Simulation summary

Within DFT-HSE06, the (110) surface of NiO4Te in Imma (4.3 Å thin film) (remark: not the ground state) is found to have a calculated VBM–CBM gap of 2.98 eV. W substituting for Nb in L12 NbRu3 in Pm-3m (1 in 8) was studied in DFT-HSE06, where its DOS near EF (about ±0.4 eV) equals 0.836 states/eV per atom. Within DFT (LDA), a Ni_Pt center in 1T-platinum ditelluride (site fraction 1/9) (remark: doubtful: it includes the strain energy of another functional's geometry) is found to have an energy of substitution of 0.54 eV. Within HSEsol+SOC, the (110) surface of LaTa2Ru3 in P4/mmm (8.9 Å film) (remark: doubtful: it includes the strain energy of another functional's geometry) is found to have a γ_surf of 2.36 J/m2. Nb2MoAl3N6 in P3m1 was studied in DFT-HSE06, where its DOS near EF (about ±0.4 eV) equals 0.346 states/eV per atom. Within DFT (LDA), the (100) surface of CsCaMnCl6 in C2 (10.4 Å film) is found to have a magnetic moment per atom of 0.44 μ_B/atom. Within DFT-HSE06, the (010) surface of La3Pd3Ge in Imm2 (8.6 Å film) is found to have a DOS near EF (about ±0.2 eV) of 0.569 states/eV per atom. Within DFT-HSE06, Ta16Ru2C9 in C2/m (middle pair) is found to have a DOS near EF (about ±0.4 eV) of 0.308 states/eV per atom. Ag3CuPt8 in P-4m2 was studied in MACE-MPA-0 (machine-learned potential), where its formation energy per atom equals 0.08 eV atom⁻¹. A Zn_i[0] center in FSbSrZn in P4/nmm (32 atoms/cell) was studied in DFT-HSE06, where its calculated gap between the highest occupied and lowest unoccupied levels equals 0.000 eV and its largest atomic spin magnetic moment equals 0.000 μB. Within DFT-HSE06, KV2Cl6 in P-31m is found to have a calculated VBM–CBM gap of 0.00 eV. Within DFT-HSE06, the (100) surface of CuIr2Mg3 in Cmmm (8.6 Å thin film) (remark: doubtful: it includes the strain energy of another functional's geometry) is found to have a γ_surf of 1.51 J/m2. Within DFT-r2SCAN, a Ga_As center in AsPd5Sc in P4/mmm (site fraction 1/4) is found to have a lattice parameter a of 3.994 Å, a c of 7.008 Å, an average distance from the impurity site to the 8 nearest atoms of 2.517 Å and a lattice volume change on a per-atom basis of -0.297 %. AsO8VY2 in I-4m2 was studied in mBEEF, where its conduction-band effective mass equals 2.33 m_e. Within HISS, CHf4N2 in P1 is found to have a calculated VBM–CBM gap of 0.00 eV. Ge4Hf4NbV in P4/m was studied in mBEEF, where its atomic volume equals 17.2 Å3/atom.